Computed values

When Co$_2$VSiGe in Cmcm, #63 is calculated with DFT-r2SCAN, the density is 6.792 g/cm^3, the nearest-neighbor distance averaged over all atoms is 2.328 Å, the lattice constant a is 5.186 Å, the b lattice parameter is 9.811 Å, the length of lattice vector c is 5.181 Å and the average distance between Si and its 5 nearest neighbours is 2.223 Å.
We ran r2SCAN+rVV10 on La2Fe2P2N in C2/m and found that its calculated energy band gap is 0.0 eV.
When a substitutional O impurity at the N site (ON) in LiCa$_2$NSe in P4/mmm, #123 (1 in every 8 substituted) is calculated with r2SCAN+rVV10 (remark: doubtful: it includes the strain energy of another functional's geometry), the energy of substitution is -3.1 eV.
We ran optB88-vdW on a neutral Pd vacancy (VPd) (site 2 of 4) in Y$_3$Pd$_8$Cu in Cm, #8 (36-atom host supercell, chemical potentials taken from the elemental phases) (remark: doubtful: it includes the strain energy of another functional's geometry) and found that its formation energy is 1.4 eV.
We ran DFT-r2SCAN on La$_4$AgGa in P4/mcc, #124 and found that its lattice constant a is 8.060 Å and its length of lattice vector c is 5.527 Å.
When the (010) surface of Ca6SeTe5 in C2/m (13.2 Å film) is calculated with DFT-HSE06, the calculated direct gap E$_g$,dir is 2.322 eV.
We ran PET-OMat-S (machine-learned potential) on K on the Cs site in Cs2AsBr5 in I4mm, tetragonal (1 of 8 replaced) and found that its energy of substitution is 0.4 eV.
When a (11-20) slab of CsEuS$_2$ in R-3m, #166 (4.1 Å thick layer) is calculated with DFT-r2SCAN, the electron affinity χ is 4.4 eV.
When a (100) slab of Sr$_2$Pt$_2$In in C2/c, #15 (19.9 Å thick layer) is calculated with DFT-r2SCAN, the surface energy σ is 0.9 J m⁻².
When a neutral Ru vacancy (VRu) in La$_2$RuFeSi$_4$ in Amm2, #38 (32-atom host supercell, chemical potentials taken from the elemental phases) is calculated with DFT-r2SCAN (remark: doubtful: it includes the strain energy of another functional's geometry), the formation energy is 2.2 eV.
When a (001) slab of AgS$_2$ in Pa-3, #205 (9.2 Å thick layer) is calculated with BEEF-vdW, the WF is 5.4 eV.
We ran DFT-HSE06 on a (110) slab of In$_2$SnBr$_2$I$_2$ in C2/m, #12 (12.4 Å thick layer) and found that its surface energy σ is 0.1 J m⁻².